Simulation summary

Crystal, Space group, System, Functional, Lowest optical phonon frequency at Γ (imaginary shown as negative) [cm⁻¹]
Ga₄As₃Sb, "Amm2, no. 38", on the lattice of Ga4P3Sb, DFT (PBEsol), 28.89